| Formula | Symmetry | Case | Functional | δIS (Np, rel. to NpAl2) [mm/s] |
|---|---|---|---|---|
| monoclinic Np2LaRb3Te6 | C2/m | 237Np Mössbauer effect | r²SCAN+rVV10 | 24 |